Computed values

HSE06 ΔSCF on r2SCAN+rVV10 geometries run on hydroxylated w-ZnO(0001) with a bridging OH coverage of 5.6 nm⁻², surface O atom (bonded to Zn, and to Sn of the adsorbate; 0.7 Å above the adsorbate-free surface's top heavy atom) beside the adsorbed product of the step O-SnMe(NMe2)2* + H2O → O-SnMe(NMe2)(OH)* + HNMe2 (earlier: SnMe(NMe2)3 binds at O-H and loses NMe2 as HNMe2), surface coverage 0.92 nm⁻² (remark: its lab check passed, but had no case like this; the slab has an unscreened polarization field; the slab's own field lowers the top's lines by roughly 0.2 eV against the substrate's; the product may have lower forms) finished: core-level O 1s binding energy (from the vacuum level of the adsorbate-free surface, calibrated to one measured line) = 531.97 eV, core-level O 1s binding-energy shift (relative to the substrate's own line) = -1.15 eV
rev-vdW-DF2 run on α-cristobalite SiO2(101) with 4.9 single silanols per nm², band of the O-H stretch of hydrogen-bonded OH bonded to Si (one mode per cell) at the reacting site before the step O-Hf(OMe)3* + H2S → O-Hf(OMe)2(SH)* + MeOH (earlier: Hf(OMe)4 monomer binds at O-H and loses OMe as MeOH), 1.6 nm² cell (remark: such values missed their lab check in r2SCAN+rVV10) finished: harmonic wavenumber = 3260 cm-1
rev-vdW-DF2 run on pristine (110) face of RuAl, ordered monolayer of the amine C12H27N (R-NH2 → RNH2*, R = dodecyl), coverage 3.19 molecules nm⁻², 2 per surface cell (remark: r2SCAN+rVV10's magnetism here may be an artefact) finished: number of gauche bonds in the tails = 0 per cell, mean number of bonds to the surface = 1 per molecule, mean bond length from the molecule's N to the surface's Ru = 2.24 Å
harmonic transition-state theory on optB88-vdW//rev-vdW-DF2 run on Si2Cl6* splitting into 2 SiCl3* on Si-terminated NiSi2(111) precovered with 7.8 Cl per nm², in-plane cell area 1.15 nm² (remark: the same calculation in rev-vdW-DF2 missed its lab check on clean surfaces' barriers; only an estimate, as no saddle converged; may be too fast, as any rise to the separated fragments isn't counted) finished: log10 of the forward rate constant in s⁻¹ (200 °C) = -17.4, log10 of the forward rate constant in s⁻¹ (300 °C) = -11.8, log10 of the forward rate constant in s⁻¹ (400 °C) = -7.9, log10 of the reaction probability per collision from the gas (300 °C, if the layer doesn't block it) = -24.7
RPBE ΔSCF on r2SCAN+rVV10 geometries run on 0.25 ML O(hcp)/Ru(0001)-(2×2), C atom (bonded to 3 H and Si) of intact adsorbed SiMeCl3, surface coverage 0.99 nm⁻² (remark: its lab check passed, but had no case like this; at best metastable, as a reacted form is lower) finished: core-level C 1s binding energy (from the Fermi level, calibrated to one measured line) = 284.81 eV
HSE06 on r2SCAN geometries run on amorphous In-Ga-O with In:Ga = 3:1, In atom (bonded to 6 O; to 5 O without the defect; 3.26 Å from the defect) at an O vacancy (charge +2; the missing O was bonded to 3 In and 1 Ga; nearest metals In at 2.2 Å, Ga at 2.2 Å, In at 2.3 Å, In at 2.5 Å and In at 3.3 Å) (remark: such values missed their lab check, which had only other elements; a learned potential made the glass; the structure isn't a minimum in HSE06; the sign means little, as η is near 1) finished: quadrupole coupling C_Q of ¹¹⁵In = -232 MHz
r²SCAN run on amorphous In-Zn-O with In:Zn = 5:1, In atom (bonded to 5 O and 1 H; to 5 O without the defect; 1.88 Å from the defect) at interstitial H (charge -1; as H on metal; nearest metals In at 1.9 Å, In at 1.9 Å, In at 3.1 Å, In at 3.3 Å and Zn at 3.4 Å) (remark: not checked against measurements; a learned potential made the glass; usually not the lowest form at this charge; without the cell's charged background, about 0.2 eV higher per unit of positive charge; with the core hole its sign may differ) finished: initial-state In 1s binding-energy shift (relative to its element's mean in the defect-free film) = -0.69 eV, initial-state In 1s binding-energy shift (relative to the same atom without the defect) = -0.46 eV
r²SCAN run on tetragonal (P42/nmc) ZrO2 with V on 3.12% of the cation sites and N on 1.56% of the anion sites, stress-free, one quasi-random Zr31VO63N cell (remark: not checked against measurements) finished: shortest edge of the pseudocubic cell = 5.089 Å, middle edge of the pseudocubic cell = 5.089 Å, longest edge of the pseudocubic cell = 5.228 Å
PBEsol run on individual manganese atom adsorbed on Mo(110) bearing a (2×1) adlayer of oxygen in threefold-coordinated hollows at half-monolayer coverage, allowing chemical reaction with the surface (remark: the same calculation in r2SCAN+rVV10 missed its lab check; it reacts with the surface, and a lower structure may well be missing) finished: binding energy against the free atom (positive if bound) = 2.97 eV
CCSD(T)//ωB97X-D3(BJ) run on gas-phase dissociative ionization e⁻ + TiCl2(OMe)2 → TiCl(OMe)2 + Cl⁺ + 2 e⁻ (remark: not checked against measurements; some of this molecule's thresholds have a large triples correction) finished: thermochemical threshold energy at 0 K = 17.13 eV
HSE06 run on diamond cubic silicon (Fd-3m), substitutional Se dopant adjacent to a substitutional Ge dopant, charge +1, spin 1/2, about C3v symmetry, nucleus: Si with 4 Si at 2.35 to 2.36 Å, 9.96 Å from the atom with the most spin, mean of 3 alike (remark: probably depends on the cell's size) finished: net spin on the atom (in its Voronoi cell) = 0.005 electrons, net s spin on the atom (in its PAW sphere) = 0.001 electrons, net p spin on the atom (in its PAW sphere) = 0.001 electrons
LAK on r2SCAN geometries run on amorphous indium gallium zinc oxide with an atomic ratio of In:Ga:Zn = 1:4:1, Ga atom (bonded to 5 O at 1.86 to 2.04 Å) (the higher in coupling of 2 such), non-defective cell, melt-quench realization 4 (remark: such values missed their lab check; a learned potential made the glass) finished: quadrupole coupling C_Q of ⁷¹Ga = 21.8 MHz
PBEsol (partly with r2SCAN force constants) + T-matrix run on wurtzite aluminum nitride, substitutional Ge on the Al site, q = -1 (remark: not checked against measurements; the defect's scattering is probably a little low; a charged defect's resonance can depend on the cell's size) finished: lowest resonant phonon-scattering frequency (sharp or broad, from the scattering phase shifts) = 2.6 THz
RPBE//rev-vdW-DF2 run on CH on Si-terminated NbSi2(10-12) with 3.9 preadsorbed Si atoms per nm², in-plane cell area 1.53 nm² (remark: the same calculation in rev-vdW-DF2 missed its lab check on clean surfaces; the surface itself rearranges; an adsorbed state may be short-lived; the search may have missed a lower arrangement of the layer) finished: formation energy (against CH4(g) and H2(g)) = 1.21 eV, change in adsorption energy from the clean surface (positive if weaker) = 0.09 eV
r2SCAN on HSE06 geometries run on ordered Hf0.5Zr0.5O2 (Pc), substitutional La on the Hf site adjacent to substitutional C on the O site, polar orthorhombic phase, Hf and Zr in alternate (001) planes, charge 0, spin 1/2, on the O site with 2 Hf and 2 Zr at a mean 2.19 Å, about C1 symmetry, nucleus: O with 1 C at 1.40 Å, 1 Hf at 2.30 Å and 2 Zr at 2.30 Å, 1.4 Å from the atom with the most spin (remark: this charge is never the stable one; in a test radical the isotropic part was over 25% off the all-electron value) finished: isotropic ¹⁷O hyperfine coupling a = -25.4 MHz, axial ¹⁷O hyperfine coupling b (A∥ = a + 2b) = -20.9 MHz
HSE06 run on cubic C (carbon) (Fd-3m), H in an interstitial position adjacent to a lattice vacancy, total magnetic moment 1 μB for q = 0 and 2 μB for q = -1 (remark: may be a broken-symmetry spin state) finished: transition level above valence band (0/-1) = 2.36 eV, transition level below conduction band (0/-1) = 2.93 eV
r2SCAN on r2SCAN+rVV10 geometries run on glassy GeSe2, one Kr atom, single-cell bottleneck, center-to-nearest-atom distance 2.55 Å in the pristine glass, closest approach 3.06 Å between Kr and Se (remark: not checked against measurements; a learned potential made the glass) finished: barrier to permeation (highest point of the easiest path through the glass, relative to the free gas) = 1.22 eV, barrier to diffusion (highest point of the easiest path through the glass, relative to the lowest site) = 1.23 eV
harmonic transition-state theory on rev-vdW-DF2 run on WO2(C2H5)Cl* + H* → WO2Cl* + C2H6* step on the (110) surface of W (remark: this method missed its lab check on barriers) finished: log10 of the forward rate constant in s⁻¹ (200 °C, per site at unit coverages) = -3.0, log10 of the forward rate constant in s⁻¹ (300 °C, per site at unit coverages) = -0.1, log10 of the forward rate constant in s⁻¹ (400 °C, per site at unit coverages) = 1.9, log10 of the backward rate constant in s⁻¹ (300 °C, per site at unit coverages) = 1.4
ωB97M-V//ωB97X-D3(BJ) run on gas-phase formation of Re(SiH3)Cl4 and SiH3Cl from ReCl5 and Si2H6 by silylation (remark: not checked against measurements; strong spin-orbit coupling is left out) finished: reaction enthalpy at 298 K = -73.0 kJ/mol, Gibbs energy of reaction at 100 °C and 1 bar = -79.8 kJ/mol, Gibbs energy of reaction at 200 °C and 1 bar = -80.8 kJ/mol, Gibbs energy of reaction at 300 °C and 1 bar = -81.6 kJ/mol, Gibbs energy of reaction at 400 °C and 1 bar = -82.3 kJ/mol
HSE06 run on Si on Ga's site with added H near the interface of Si3N4 on the polar faces of GaN, Si3N4/GaN interface 1, gallium-polar (0001) orientation of the GaN, 0.8 Å into the GaN (remark: one site in one model) finished: net spin moment (charge state 0) = 0.00 μB
HSE06 run on monoclinic hafnium oxide (P2_1/c), substitutional As on the O site, Wyckoff position 4e, coordinated by 3 Hf and 1 O at an average distance of 2.19 Å (remark: an unsure finite-size correction; the host's gap may be too narrow; not checked against measurements) finished: transition level above valence band (+7/+5) = 1.12 eV, transition level below conduction band (+7/+5) = 4.60 eV
r2SCAN+rVV10 run on InP(110) (clean surface), etch step *PH + HCl(g) → Cl (on 1 In) + *PH-H (HCl splitting its H-Cl bond; once the site has reacted with 1 HCl), simulation cell of 1.47 nm² finished: length of the new P-H bond in the product = 1.42 Å
DD-PBE0 on HSE06 geometries run on α-Al2O3 (R-3c), C on Al's site next to La on Al's site, charge -2, spin 1/2, about C1 symmetry finished: net spin on all the Al atoms = 0.04 electrons, net spin on all the C atoms = 0.73 electrons, net spin on all the La atoms = 0.01 electrons, net spin on all the O atoms = 0.22 electrons
r²SCAN run on cubic SiC (silicon carbide) (F-43m), under uniaxial tension along [210], all other stress components relaxed finished: transverse strain (perpendicular to the load and to [001], at 15% tensile strain) = 0.2 %, transverse strain (perpendicular to the load and to [001], at 17.5% tensile strain) = 0.5 %, transverse strain (perpendicular to the load and to [001], at 20% tensile strain) = 0.7 %, transverse strain (perpendicular to the load and to [001], at 22.5% tensile strain) = 1.0 %, transverse strain (perpendicular to the load and to [001], at 25% tensile strain) = 1.2 %, transverse strain (perpendicular to the load and to [001], at 27.5% tensile strain) = 1.4 %
ωB97X-D3(BJ) run on oxidative addition (OA) saddle point of the gas-phase reaction Mo(CH2CHCHCH2)2 + H2 → MoH2(CH2CHCHCH2)2, step 2 of 2 on the triplet surface finished: H-H distance (bond that the reaction breaks) = 1.24 Å, H-H Mayer bond order (bond that the reaction breaks) = 0.20, Mo-H distance (shorter bond that the reaction forms) = 1.69 Å, Mo-H Mayer bond order (shorter bond that the reaction forms) = 0.65, Mo-H distance (longer bond that the reaction forms) = 1.70 Å, Mo-H Mayer bond order (longer bond that the reaction forms) = 0.71
r²SCAN run on hexagonal Os (osmium) (P6_3/mmc), osmium vacancy at the (0001) I2 stacking fault (remark: not checked against measurements; the reference site may not be converged) finished: segregation energy (on the site nearest the fault plane, negative if bound) = -0.325 eV
rev-vdW-DF2//r2SCAN+rVV10 run on Ge(110), with one H on each top Ge atom, etch step (*Ge)(*GeH)2Ge• + COF2(g) → (*Ge)(*GeH)2GeF + COF(g) (the dangling bond taking F from COF2), 1.36 nm² cell (remark: r2SCAN+rVV10 missed its lab check on barriers; semilocal DFT tends to lower or remove radicals' barriers) finished: activation barrier (from the adsorbed state) = 1.08 eV, transition-state energy (relative to the separated reactants) = 0.91 eV, reverse barrier (from the adsorbed products) = 0.64 eV, overall barrier (largest rise from any state to a later one, desorption included) = 1.08 eV
HISS run on N on O's site with added H near the interface of amorphous Al2O3 on amorphous InGaZnO4, 6.5 Å into the amorphous InGaZnO4 from interface 1 (remark: one site in one model; includes a wider rearrangement of the stack; its depth differs with its charge; not checked against measurements) finished: binding energy (positive if bound) relative to a free H atom (charge +1 before and after) = 2.48 eV
LAK on r2SCAN geometries run on amorphous Ga-Zn-O with Ga:Zn = 1:5, Zn atom (bonded to 4 O; 3.52 Å from the defect) at an O vacancy (charge +2; the missing O was bonded to 1 Ga and 3 Zn; nearest metals Zn at 1.8 Å, Zn at 2.1 Å, Zn at 2.3 Å, Ga at 2.5 Å and Zn at 3.2 Å) (remark: such values missed their lab check; a learned potential made the glass) finished: quadrupole coupling C_Q of ⁶⁷Zn = 22.3 MHz
PBE0-D3(BJ) on r2SCAN+rVV10 geometries run on amorphous ZnSnO3, reaction Zn-O + HCl → Zn-Cl + H-O of one molecule with one Zn-O bond, mean over 2 typical bonds (remark: the same calculation in r2SCAN+rVV10 missed its lab check on reaction energies; a learned potential made the glass; the search is unsure in glasses with a metal; many such bonds gave no path; at some sites the attacked bond doesn't fully break; at some sites the energy may include a settling of the glass) finished: reaction energy (from the free gas and the empty glass, negative if favourable) = 0.37 eV
r2SCAN ΔSCF on r2SCAN+rVV10 geometries run on bare C54-phase TiSi2(001), surface Si atom (bonded to 4 Ti and 3 Si, and to Sn of the adsorbate; level with the adsorbate-free surface's top heavy atom) beside intact adsorbed Sn(NMe2)4, surface coverage 0.64 nm⁻² (remark: its lab check passed, but had no case like this; the thin slab distorts; the surface is metastable, as it has a lower form; partly dissociated, with a bond stretched by over 18%; at best metastable, as a reacted form is lower) finished: core-level Si 2p3/2 binding energy (from the Fermi level, calibrated to one measured line) = 99.11 eV, core-level Si 2p3/2 binding-energy shift (relative to the substrate's own line) = 0.14 eV, initial-state part of the Si 2p3/2 shift (relative to the substrate's own line) = 0.33 eV, final-state (screening) part of the Si 2p3/2 shift (relative to the substrate's own line) = -0.19 eV
r²SCAN run on amorphous In-Zn-O with In:Zn = 1:3, Zn atom (bonded to 4 O and 1 H; to 4 O without the defect; 1.88 Å from the defect) at an O vacancy with one H 3.9 Å away (charge -1; as H on metal; the missing O was bonded to 1 In and 3 Zn; the metals nearest to the vacant site are Zn at 1.5 Å, Zn at 1.7 Å, Zn at 1.8 Å, Zn at 2.6 Å and Zn at 2.9 Å) (remark: such values missed their lab check; a learned potential made the glass; metals trap two of the electrons, and in HSE06 such forms are almost never as stable as charge +1) finished: quadrupole coupling C_Q of ⁶⁷Zn = -17.8 MHz, field-gradient asymmetry η = 0.84